Computed values

According to HSE06 hybrid DFT, cubic Er₂CuAu (Fm3̄m) has a lowest optical phonon frequency at Γ (imaginary shown as negative) of 56.86 cm^-1.
At the MACE-MPA-0 (machine-learned potential) level, rhombohedral In₃AlN₃Sb (R3m) shows a lowest optical phonon frequency at Γ (imaginary shown as negative) of 29.09 cm^-1.
At the DFT (PBEsol) level, rhombohedral Sr₂CuZn (R3m) shows a lowest optical phonon frequency at Γ (imaginary shown as negative) of 67.79 cm^-1.
At the PET-MAD-S 1.6 (machine-learned potential) level, TaV2Mo3 (Cmmm) shows a lowest optical phonon frequency at Γ (imaginary shown as negative) of 126.7 cm^-1.